Relaxed structures from a DFT study of the reaction Hf(NMe2)3* → Hf(NMe2)2* + NMe2* (further dissociation; following Hf(NMe2)4 → Hf(NMe2)3* + NMe2*; the grafted Hf is bonded to one N of the surface) on bare cubic TaN(100), distorted

They can include metastable forms and reference structures, such as a clean host or a free molecule. Learned potentials proposed many of the starting structures, and made any amorphous part.

A slab (C8H24HfN52Ta48, net moment 0.5 μB), relaxed in r2SCAN+rVV10 with the first 32 atoms held:
133
Lattice="12.4087 0 0 0 12.4087 0 0 0 22.5" pbc="T T F"
N 0 0 6
N 3.102 0 6
N 6.204 0 6
N 9.306 0 6
Ta 1.551 1.551 6
Ta 4.653 1.551 6
Ta 7.755 1.551 6
Ta 10.858 1.551 6
N 0 3.102 6
N 3.102 3.102 6
N 6.204 3.102 6
N 9.306 3.102 6
Ta 1.551 4.653 6
Ta 4.653 4.653 6
Ta 7.755 4.653 6
Ta 10.858 4.653 6
N 0 6.204 6
N 3.102 6.204 6
N 6.204 6.204 6
N 9.306 6.204 6
Ta 1.551 7.755 6
Ta 4.653 7.755 6
Ta 7.755 7.755 6
Ta 10.858 7.755 6
N 0 9.306 6
N 3.102 9.306 6
N 6.204 9.306 6
N 9.306 9.306 6
Ta 1.551 10.858 6
Ta 4.653 10.858 6
Ta 7.755 10.858 6
Ta 10.858 10.858 6
N 4.706 1.304 8.11
N 11.087 1.538 8.104
N 7.547 1.572 8.124
N 1.481 1.772 8.118
Ta 6.001 3.069 8.147
N 7.741 4.443 8.114
N 1.752 4.572 8.13
N 10.648 4.673 8.08
N 4.662 4.819 8.099
Ta 6.356 6.238 8.134
N 10.914 7.551 8.119
N 1.338 7.781 8.112
N 4.869 7.779 8.126
N 7.745 7.997 8.11
Ta 12.206 9.327 8.129
N 1.587 10.626 8.084
N 8 10.834 8.081
N 4.449 10.864 8.065
N 10.835 11.08 8.116
Ta 0.174 12.369 8.14
Ta 2.989 0.002 8.213
Ta 9.305 2.914 8.159
Ta 3.256 3.056 8.187
Ta 12.383 3.315 8.155
Ta 0.024 6.033 8.179
Ta 9.188 6.218 8.201
Ta 3.097 6.287 8.195
Ta 3.13 9.109 8.169
Ta 9.516 9.322 8.173
Ta 6.211 9.524 8.191
Ta 6.239 12.209 8.177
Ta 9.295 0.181 8.253
Ta 1.625 1.507 10.204
Ta 4.556 1.555 10.191
Ta 10.77 1.553 10.182
Ta 4.56 4.698 10.212
Ta 10.85 4.739 10.189
Ta 1.649 4.752 10.226
Ta 7.864 4.753 10.199
Ta 1.661 7.647 10.212
Ta 7.936 7.604 10.222
Ta 10.816 7.663 10.197
Ta 1.613 10.967 10.175
N 6.173 3.104 10.328
Ta 4.547 7.583 10.302
N 0.038 9.26 10.293
N 6.209 9.299 10.285
Ta 4.519 10.951 10.305
Ta 7.805 10.991 10.277
N 0.014 0.039 10.407
N 6.147 0.046 10.388
N 0.004 3.125 10.357
N 9.314 3.14 10.42
N 6.239 6.171 10.428
N 3.075 9.277 10.411
N 9.305 9.283 10.415
Ta 10.834 10.833 10.433
Ta 7.798 1.48 10.488
N 0.024 6.221 10.548
N 3.06 3.116 10.572
N 9.38 12.404 10.585
N 3.058 0.065 10.724
N 9.36 6.162 10.829
N 3.107 6.179 10.895
Hf 6.238 9.313 12.349
N 7.815 1.616 12.512
N 10.987 10.64 12.451
H 6.8 3.468 12.583
N 4.698 10.834 12.585
H 10.272 8.673 12.655
H 5.94 0.13 12.825
H 11.431 0.246 12.862
H 3.326 9.247 12.926
H 8.791 12.215 12.991
H 4.206 0.413 13.123
H 11.989 8.886 13.114
C 10.991 9.36 13.12
H 2.633 10.875 13.082
C 7.43 2.831 13.208
C 5.033 12.105 13.246
C 3.529 10.262 13.274
C 11.547 11.663 13.305
H 7.635 6.336 13.388
C 8.488 0.744 13.456
H 8.316 3.41 13.519
H 0.219 11.513 13.48
N 7.19 8.318 13.844
H 9.383 1.232 13.875
H 6.862 2.598 14.121
C 7.788 7.056 14.195
H 10.684 9.462 14.171
H 7.831 0.513 14.309
H 11.055 11.669 14.288
H 5.172 11.955 14.325
H 8.872 7.148 14.364
H 3.689 10.245 14.359
H 6.896 10.283 14.571
C 7.321 9.311 14.893
H 7.345 6.641 15.113
H 8.37 9.521 15.147
H 6.792 9.026 15.815

A slab (C8H24HfN52Ta48, net moment 0.3 μB), relaxed in r2SCAN+rVV10 with the first 32 atoms held:
133
Lattice="12.4087 0 0 0 12.4087 0 0 0 22.5" pbc="T T F"
N 0 0 6
N 3.102 0 6
N 6.204 0 6
N 9.306 0 6
Ta 1.551 1.551 6
Ta 4.653 1.551 6
Ta 7.755 1.551 6
Ta 10.858 1.551 6
N 0 3.102 6
N 3.102 3.102 6
N 6.204 3.102 6
N 9.306 3.102 6
Ta 1.551 4.653 6
Ta 4.653 4.653 6
Ta 7.755 4.653 6
Ta 10.858 4.653 6
N 0 6.204 6
N 3.102 6.204 6
N 6.204 6.204 6
N 9.306 6.204 6
Ta 1.551 7.755 6
Ta 4.653 7.755 6
Ta 7.755 7.755 6
Ta 10.858 7.755 6
N 0 9.306 6
N 3.102 9.306 6
N 6.204 9.306 6
N 9.306 9.306 6
Ta 1.551 10.858 6
Ta 4.653 10.858 6
Ta 7.755 10.858 6
Ta 10.858 10.858 6
N 10.833 1.345 8.097
N 4.632 1.384 8.138
N 1.503 1.733 8.123
N 7.754 1.725 8.064
Ta 6.031 3.077 8.13
N 1.486 4.468 8.13
N 7.734 4.469 8.128
N 10.902 4.835 8.116
Ta 6.355 6.202 8.124
N 4.657 7.586 8.103
N 10.885 7.589 8.107
N 7.748 7.928 8.094
N 1.557 7.952 8.077
Ta 6.035 9.331 8.088
Ta 12.205 9.328 8.12
N 1.537 10.673 8.116
N 7.724 10.699 8.111
N 4.651 11.046 8.11
N 10.849 11.043 8.147
Ta 0.152 12.399 8.138
Ta 2.965 0.007 8.248
Ta 6.338 0.017 8.222
Ta 3.189 3.109 8.225
Ta 9.426 3.091 8.214
Ta 12.197 3.087 8.152
N 4.67 4.824 8.175
Ta 0.182 6.211 8.154
Ta 2.976 6.204 8.232
Ta 9.212 6.198 8.211
Ta 9.446 9.337 8.235
Ta 3.281 9.314 8.267
Ta 9.133 12.392 8.259
Ta 1.638 1.593 10.221
Ta 10.834 1.619 10.186
Ta 1.621 4.602 10.226
Ta 7.87 4.766 10.23
Ta 10.745 4.765 10.233
Ta 7.852 7.636 10.201
Ta 1.542 7.651 10.164
Ta 10.732 7.692 10.205
N 6.278 9.255 10.222
Ta 1.58 10.956 10.187
Ta 7.86 1.555 10.308
Ta 4.488 1.663 10.321
N 6.206 3.142 10.325
Ta 4.545 4.563 10.251
N 12.373 9.257 10.293
Ta 7.859 10.892 10.304
N 6.133 12.406 10.318
N 0.02 0.031 10.385
N 12.382 3.132 10.421
N 6.205 6.201 10.388
Ta 4.542 7.857 10.368
Ta 4.565 10.546 10.427
N 9.396 0.043 10.536
N 12.406 6.178 10.458
N 2.85 9.272 10.469
Ta 10.77 10.845 10.482
N 9.313 3.158 10.558
N 3.118 6.195 10.61
N 9.25 9.268 10.563
N 3.144 12.362 10.561
N 3.033 3.123 10.835
N 9.299 6.208 10.928
N 4.653 8.943 12.284
Hf 6.098 0.09 12.409
H 6.764 8.857 12.5
N 11.017 10.689 12.495
N 7.703 1.539 12.576
H 10.22 8.756 12.741
H 2.584 9.093 12.744
H 11.766 0.222 12.829
H 6.295 3.108 12.798
H 9.182 0.07 12.976
H 7.994 3.594 13.028
H 9.749 1.754 13.085
C 5.857 8.744 13.095
C 7.257 2.795 13.204
C 3.537 8.903 13.236
H 11.939 8.914 13.199
C 10.959 9.424 13.195
C 8.904 1.077 13.289
C 11.758 11.644 13.294
H 0.404 11.338 13.429
H 2.947 0.175 13.556
H 5.854 7.745 13.554
H 3.481 7.923 13.732
H 5.906 9.485 13.904
H 3.681 9.664 14.012
N 4.94 12.294 14.078
H 10.661 9.563 14.244
H 7.159 2.668 14.289
H 11.323 11.738 14.299
H 8.737 1.087 14.374
C 3.559 0.05 14.452
H 6.86 11.942 14.88
H 3.175 11.594 15.015
H 3.415 0.937 15.088
C 5.81 12.053 15.211
H 5.565 11.12 15.742
H 5.786 0.465 15.944
